Computed values

rev-vdW-DF2 run on dissociation of Nb(N(CH3)2)* into Nb* and N(CH3)2* on Si-terminated NbSi2(10-12) finished: Nb-N bond length in the transition state (breaking bond) = 3.98 Å, magnitude of the TS imaginary frequency with the slab atoms held fixed = 81 cm^-1, net atomic Bader charges summed over the adsorbate in the transition state = -0.06 e, zero-point energy correction to the forward activation energy = 0.01 eV